Calculated properties

- calcium manganese palladium phosphide (Ca2MnPd7P3) (#119): r2SCAN elastic constant (C11) 188 GPa, elastic constant (C12) 83.6 GPa, elastic constant (C13) 104 GPa, elastic constant (C33) 195 GPa, elastic constant (C44) 45.8 GPa, elastic constant (C66) 40.6 GPa